Simulation summary

orthorhombic Ir2CaB2 (space group Fddd, no. 70) by r2SCAN with spin–orbit coupling (remark: The undoped crystal's own electrons and holes change the coefficient by 10 μV/K or more up to 10²¹ per cm³ at 300 K, up to 10²¹ at 600 K and up to 10²¹ at 900 K, and the second set's often at heavier doping and lower temperature too. Those values hang on the overlap, and on giving electrons and holes the same relaxation time. r2SCAN can close a real gap. HSE06 gives these bands no gap) → intrinsic a-axis thermopower at 300 K -10 μV K⁻¹, intrinsic a-axis thermopower at 600 K -19 μV K⁻¹, intrinsic a-axis thermopower at 900 K -30 μV K⁻¹, Seebeck coefficient Sb of the undoped material at 300 K 11 μV K⁻¹, Seebeck coefficient Sb of the undoped material at 600 K 24 μV K⁻¹, Seebeck coefficient Sb of the undoped material at 900 K 34 μV K⁻¹
rhombohedral Re2CoBa4O12 (space group R-3m, no. 166) by r2SCAN+U → average on-site force constant of Ba 103 N/m, average on-site force constant of Co 132 N/m, average on-site force constant of Re 744 N/m, average on-site force constant of O 201 N/m
rhombohedral IrGd6O12 (space group R-3, no. 148) by DFT (r2SCAN) → minimum iridium–oxygen bond distance d_min 1.95 Å, minimum gadolinium–oxygen bond distance d_min 2.22 Å
rhombohedral GeSbTe3 (space group R-3, no. 148), T = 300 K by r2SCAN+rVV10 → single-grain lattice thermal conductivity κl (a axis, 100 nm grain) 1.6 W m-1 K-1, single-grain lattice thermal conductivity κl (b axis, 100 nm grain) 1.6 W m-1 K-1, grain-interior phonon thermal conductivity parallel to c at 100 nm grain size 0.45 W m-1 K-1